## HfTiCN (C2/m), 1 + 1 superlattice
LDA results
density of states within about 0.4 eV of the Fermi energy: 0.305 states/eV per atom

## Ga2PSb (R3m)
r²SCAN results
density of states within about 0.4 eV of the Fermi energy: 0.043 states/eV per atom

## metallic lead (Pb) (Fm-3m)
LDA results
remark: doubtful
density of states within about 0.4 eV of the Fermi energy: 0.490 states/eV per atom

## Ti2FeNiSn2 (P-4m2), 1/1 SL
LDA results
density of states within about 0.4 eV of the Fermi energy: 0.999 states/eV per atom
spin polarization near EF: -30.11 %
maximum local spin moment: 1.144 μB

## TiPtSi2 (Pmn21)
GGA-PBEsol results
density of states within about 0.4 eV of the Fermi energy: 0.404 states/eV per atom

## CoPtAl2 (P21)
GGA-PBEsol results
density of states within about 0.4 eV of the Fermi energy: 0.642 states/eV per atom
spin polarization near EF: -22.72 %
maximum local spin moment: 0.526 μB

## BaSrW2O6 (P4/mmm)
GGA-PBE results
density of states within about 0.4 eV of the Fermi energy: 0.334 states/eV per atom

## Pt6SbAs (I4mm), 1/1 SL
rSCAN results
density of states within about 0.4 eV of the Fermi energy: 0.412 states/eV per atom